We ran PBEsol on Cd3ZnSe4 (Cm) (+2% (010) biaxial strain) and found that its maximum first-shell Cd–neighbour separation r_max is 2.686 Å and its relative change in the (010) interplanar spacing is -2.010 %.
When Cd5ZnP2BiAs (Amm2) (+1.5% (001) biaxial strain) is calculated with PBEsol, the maximum first-shell Cd–neighbour separation r_max is 2.812 Å and the relative change in the (001) interplanar spacing is -0.666 %.
When Zn2Cd4SeTe5 (Pmm2) (+2.4% (010) biaxial strain) is calculated with r2SCAN, the maximum first-shell Cd–neighbour separation r_max is 2.858 Å and the relative change in the (010) interplanar spacing is -1.885 %.
When CdZnO2 (Pmc21) (ε_[100] = +0.5%, uniaxial) is calculated with PBE, the maximum first-shell Cd–neighbour separation r_max is 2.255 Å and the avg. transverse strain εT is -0.176 %.
We ran PBEsol on Pb5CdTe6 (C2/m) (+1% uniaxial strain along [100]) and found that its maximum first-shell Cd–neighbour separation r_max is 3.089 Å and its avg. transverse strain εT is -0.348 %.
When Mg2CdSn5O8 (Pm) (at 6 GPa) is calculated with r2SCAN+D3(BJ), the maximum first-shell Cd–neighbour separation r_max is 2.275 Å and the ΔV/V0 is -10.93 %.
We ran PBEsol on Cd4SSe3 (Cm) (ε_[010] = +3%, uniaxial) and found that its maximum first-shell Cd–neighbour separation r_max is 2.640 Å and its avg. transverse strain εT is -1.123 %.